Calculated properties

CoNiCuAl₂ (P3m1, no. 156), under an applied pressure of 12 GPa by PET-OMat-S (machine-learned potential) => volume 12 Å³ per atom